Simulation summary

LAK on r2SCAN geometries predicts that a Ga atom (bonded to 4 O at 1.82 to 1.87 Å) in a-InGaZnO4 at a low density of 5.53 g/cm³ (pristine structure from quench run 5) (remark: such values missed their lab check; a learned potential made the glass) has a C_Q(⁷¹Ga) of 18.0 MHz.